DFT results

Formula, System, Functional, Remark, N 1s core-level shift (CLS) from the N site with 2 C and one Hf as bonded neighbors in gas-phase Hf(C5H5)(NMe2)3 [eV], Initial-state component of the N 1s chemical shift with respect to N with one Hf and 2 C neighbours in cyclopentadienyl tris(dimethylamino)hafnium vapour [eV], Final-state term of ΔEB(N 1s) relative to N bonded to 2 C and Hf in gaseous Hf(C5H5)(NMe2)3 [eV]
amorphous SiO2 with 4.1 OH per nm², "N atom (in C11H24HfN3; bonded to 2 C and Hf; one of 2 alike) of reacted HfCp(NMe2)3 (turned into C11H24HfN3 (with H from the slab, on O)), coverage 0.69 per nm²", r2SCAN ΔSCF on r2SCAN+rVV10 geometries, "not checked against measurements; one small patch, and a learned potential made the glass; the surface is metastable, as it has a lower form; other products may be lower", -0.18, 0.45, -0.63